[r²SCAN] CoSi2 (fluorite, C1), Σ11 (113)[1-10] symmetric tilt GB, Mg on Si site, replacing the least crowded silicon atom, one solute atom for every 0.94 nm² (remark: not checked against measurements): segregation energy from a substitutional site in bulk CoSi2 (negative if bound) = -1.24 eV
[RPBE] P substituting for Co at the coincidence interface of Si-terminated CoSi2(111) with Ta-terminated WC-type TaN(0001), one solute per 0.86 nm² of interface, lattice-matched at 7:12 surface cells with a 10.9° twist, mismatch strain of -2.2% and -2.2% taken up by TaN (remark: not checked against measurements; an idealized interface, with no sites tried inside the TaN): segregation energy from a substitutional site in bulk CoSi2 (negative if bound) (most stable site) = -0.16 eV